Calculated properties

Ti2N2O [Cmc2_1] (+1.5% uniaxial strain along [100], other dimensions held) was studied in LDA, where its energy difference ΔE with respect to the unstrained lattice equals 2.100 meV atom⁻¹ and its axial stress under uniaxial loading (tensile positive) equals 2.859 GPa.
Within SevenNet-0+D3(BJ) (machine-learned potential), BaSbCl [Cc] (+1.5% uniaxial strain along [010], other dimensions held) (remark: doubtful: it relaxed to a cell whose proportions differ from the given one's by over 8%) is found to have an energy difference ΔE with respect to the unstrained lattice of 0.787 meV atom⁻¹ and an axial stress under uniaxial loading (tensile positive) of 0.475 GPa.
Within PBE+D3, Li2N2S3O3 [C2] (-1% uniaxial strain along [100]) is found to have an energy difference ΔE with respect to the unstrained lattice of 0.262 meV atom⁻¹ and an axial stress under uniaxial loading (tensile positive) of -0.603 GPa.
Within PET-OMAD-S (machine-learned potential), Cu2CdGeTe4 [I-4] (+1.5% biaxial strain in the (110) plane, other dimensions held) is found to have an energy difference ΔE with respect to the unstrained lattice of 4.549 meV atom⁻¹ and a direction-averaged in-plane stress σip (positive for tension) of 1.654 GPa.
Pt3Ni3GeSi5 [Pm] (+2.4% shear strain between [010] and [001]) was studied in PBEsol, where its energy difference ΔE with respect to the unstrained lattice equals 2.378 meV atom⁻¹ and its shearing stress (τ) equals 2.451 GPa.
Within PBE+D3(BJ), Mo4S4Se3Te [P3m1] (+0.75% biaxial strain in the (0001) plane) is found to have an energy difference ΔE with respect to the unstrained lattice of 1.405 meV atom⁻¹ and a direction-averaged in-plane stress σip (positive for tension) of 1.770 GPa.
TaWS2Se2 [P3m1] (+1.5% biaxial strain in the (0001) plane) was studied in rVV10, where its energy difference ΔE with respect to the unstrained lattice equals 6.283 meV atom⁻¹ and its direction-averaged in-plane stress σip (positive for tension) equals 3.192 GPa.
Within PET-OMAD-S (machine-learned potential), 4H-Ge [P63/mmc] (-3% biaxial strain in the (0001) plane) is found to have an energy difference ΔE with respect to the unstrained lattice of 20.03 meV atom⁻¹ and a direction-averaged in-plane stress σip (positive for tension) of -4.845 GPa.
Within GFN1-xTB (tight binding), GeSi2 [P3m1] (-3% uniaxial strain along [0001], other dimensions held) is found to have an energy difference ΔE with respect to the unstrained lattice of 10.09 meV atom⁻¹ and an axial stress under uniaxial loading (tensile positive) of -4.831 GPa.
A 2D sheet of Ga3Se2S (+3% biaxial strain in its plane) was studied in PET-OMat-S+D3(BJ) (machine-learned potential), where its energy difference ΔE with respect to the unstrained lattice equals 14.95 meV atom⁻¹ and its mean in-plane stress (σxx + σyy)/2 (negative in compression) equals 2.471 N/m.
MnNiP [P-62m] (+0.8% biaxial strain in the (11-20) plane) was studied in PET-OMat-S (machine-learned potential), where its energy difference ΔE with respect to the unstrained lattice equals 1.103 meV atom⁻¹ and its direction-averaged in-plane stress σip (positive for tension) equals 1.855 GPa.
HfCrFe2 [P4/mmm] (-3.6% uniaxial strain along [001]) was studied in PET-MAD-S 1.6 (machine-learned potential), where its energy difference ΔE with respect to the unstrained lattice equals 14.62 meV atom⁻¹ and its axial stress under uniaxial loading (tensile positive) equals -9.149 GPa.
PbF2 [Fm-3m] (+3% biaxial strain in the (111) plane) was studied in BLYP, where its energy difference ΔE with respect to the unstrained lattice equals 7.618 meV atom⁻¹ and its direction-averaged in-plane stress σip (positive for tension) equals 2.421 GPa.
Within EAM (force field), B2 MgAu [Pm-3m] (+3% biaxial strain in the (111) plane) is found to have an energy difference ΔE with respect to the unstrained lattice of 20.55 meV atom⁻¹ and a direction-averaged in-plane stress σip (positive for tension) of 5.407 GPa.
Within PBE+D3(BJ), ordered MoS1.5Se0.5 [Pmn2_1] (+1.5% biaxial strain in the (010) plane) is found to have an energy difference ΔE with respect to the unstrained lattice of 6.063 meV atom⁻¹ and a direction-averaged in-plane stress σip (positive for tension) of 3.756 GPa.
trigonal Te [P3_121] (-1.6% biaxial strain in the (0001) plane) was studied in PBE+D3, where its energy difference ΔE with respect to the unstrained lattice equals 2.800 meV atom⁻¹ and its direction-averaged in-plane stress σip (positive for tension) equals -0.733 GPa.
RhAl3 [Pm-3m] (-2% uniaxial strain along [111]) was studied in PET-OMat-S (machine-learned potential), where its energy difference ΔE with respect to the unstrained lattice equals 2.650 meV atom⁻¹ and its axial stress under uniaxial loading (tensile positive) equals -3.067 GPa.
MgNi2P [Pnma] (+1% uniaxial strain along [001], other dimensions held) was studied in PET-MAD-S 1.6 (machine-learned potential), where its energy difference ΔE with respect to the unstrained lattice equals 0.620 meV atom⁻¹ and its axial stress under uniaxial loading (tensile positive) equals 1.602 GPa.
GaAlSb2 [R3m] (-1% biaxial strain in the (0001) plane) was studied in PET-MAD-S 1.6 (machine-learned potential), where its energy difference ΔE with respect to the unstrained lattice equals 1.925 meV atom⁻¹ and its direction-averaged in-plane stress σip (positive for tension) equals -1.093 GPa.
Ni4AgZn5 [P4/mmm] (-1.5% uniaxial strain along [110]) was studied in PET-OMat-S (machine-learned potential), where its energy difference ΔE with respect to the unstrained lattice equals 0.634 meV atom⁻¹ and its axial stress under uniaxial loading (tensile positive) equals -1.148 GPa.
FeZn13 [C2/m] (-1% biaxial strain in the (001) plane) was studied in PBE (remark: doubtful), where its energy difference ΔE with respect to the unstrained lattice equals 1.714 meV atom⁻¹.
Within PBE, ordered PtGe0.25Si0.75 [Pmc2_1] (-2% uniaxial strain along [010]) is found to have an energy difference ΔE with respect to the unstrained lattice of 3.356 meV atom⁻¹ and an axial stress under uniaxial loading (tensile positive) of -3.208 GPa.
CoPd3Ni2 [Amm2] (+1% biaxial strain in the (001) plane) was studied in EAM (force field), where its energy difference ΔE with respect to the unstrained lattice equals 1.778 meV atom⁻¹ and its direction-averaged in-plane stress σip (positive for tension) equals 2.143 GPa.
trigonal Se [P3121] (+2% uniaxial strain along [11-20], other dimensions held) was studied in MACE-MPA-0+D3(BJ) (machine-learned potential), where its energy difference ΔE with respect to the unstrained lattice equals 0.885 meV atom⁻¹ and its axial stress under uniaxial loading (tensile positive) equals 0.481 GPa.
ordered In0.5Al1.5O3 [R3] (+2.4% biaxial strain in the (0001) plane) was studied in MACE-MPA-0 (machine-learned potential), where its energy difference ΔE with respect to the unstrained lattice equals 15.76 meV atom⁻¹ and its direction-averaged in-plane stress σip (positive for tension) equals 10.40 GPa.
2H-WSe2 [P6_3/mmc] (-3.6% uniaxial strain along [0001], other dimensions held) was studied in PBE+D3(BJ), where its energy difference ΔE with respect to the unstrained lattice equals 7.102 meV atom⁻¹ and its axial stress under uniaxial loading (tensile positive) equals -3.441 GPa.
Within PBE, ordered Sn0.5Ge0.5Te [P4/mmm] (+2% biaxial strain in the (001) plane) is found to have an energy difference ΔE with respect to the unstrained lattice of 8.537 meV atom⁻¹ and a direction-averaged in-plane stress σip (positive for tension) of 2.280 GPa.
Within PBEsol, ordered Mg0.25Cd0.25Zn0.5O [R3m] (+0.75% biaxial strain in the (11-20) plane) is found to have an energy difference ΔE with respect to the unstrained lattice of 0.679 meV atom⁻¹ and a direction-averaged in-plane stress σip (positive for tension) of 1.422 GPa.
TiHfCN [R3m] (+1% uniaxial strain along [11-20], other dimensions held) was studied in PET-MAD-S 1.6 (machine-learned potential), where its energy difference ΔE with respect to the unstrained lattice equals 1.465 meV atom⁻¹ and its axial stress under uniaxial loading (tensile positive) equals 4.352 GPa.
rutile NiF2 (+0.8% biaxial strain in the (001) plane) was studied in MACE-MPA-0 (machine-learned potential), where its energy difference ΔE with respect to the unstrained lattice equals 0.655 meV atom⁻¹ and its direction-averaged in-plane stress σip (positive for tension) equals 1.206 GPa.
Within PET-OMat-S (machine-learned potential), ordered AlP0.2As0.8 [R3m] (+1% biaxial strain in the (0001) plane) is found to have an energy difference ΔE with respect to the unstrained lattice of 2.235 meV atom⁻¹ and a direction-averaged in-plane stress σip (positive for tension) of 1.534 GPa.
A 2D sheet of Ge2MoCrTe6 (+2% biaxial strain in its plane) was studied in PET-OMat-S (machine-learned potential), where its energy difference ΔE with respect to the unstrained lattice equals 6.095 meV atom⁻¹ and its mean in-plane stress (σxx + σyy)/2 (negative in compression) equals 1.134 N/m.